Simulation summary

Compound; Space group; System; Method; Remark; Result
BaLiIn3; I-4m2; fixed BaZnIn3 cell; PBEsol; -; lowest optical phonon at the zone centre (negative if imaginary) 44.63 cm⁻¹
Cu3SbS4; P-43m; [111] axis strained uniaxially by +1.2%; r²SCAN; -; lowest optical phonon at the zone centre (negative if imaginary) 75.39 cm⁻¹
Y2Ag2Se3S; Cm; at 2 GPa; r²SCAN; -; "lowest optical phonon at the zone centre (negative if imaginary) 49.60 cm⁻¹; mean electronic relative permittivity 7.015; long-wavelength refractive index (mean over directions) 2.649"
InAu2Sb; R-3m; +2.4% axial strain along [1-100] at fixed cross-section; PBEsol; -; lowest optical phonon at the zone centre (negative if imaginary) 70.96 cm⁻¹
rocksalt CdS; Fm-3m; biaxially strained by +1% in the (110) plane, cell otherwise fixed; HISS; -; lowest optical phonon at the zone centre (negative if imaginary) 104.0 cm⁻¹
B19 MoIr; -; under biaxial strain of +1% in the (001) plane; HSE06; -; lowest optical phonon at the zone centre (negative if imaginary) -76.70 cm⁻¹
Sc2SbAsO6; R3m; under biaxial strain of +0.8% in the (10-10) plane; PET-OMat-S+D3(BJ) (machine-learned potential); -; lowest optical phonon at the zone centre (negative if imaginary) 52.33 cm⁻¹
Cs3ZnF6; P-1; -; HSE06; doubtful: this method may have relaxed the cell to another structure than the given one; lowest optical phonon at the zone centre (negative if imaginary) 23.17 cm⁻¹